Al2 Ni1 Pt1 (#123) by SevenNet-l3i5 (machine-learned potential) (remark: doubtful: it relaxed to a cell whose proportions differ from the given one's by over 8%) => cell volume per atom 13.5 Å3/atom
C40 VSi2 by PBEsol => softest optical mode frequency at q = 0 (negative if unstable) 156.7 cm⁻¹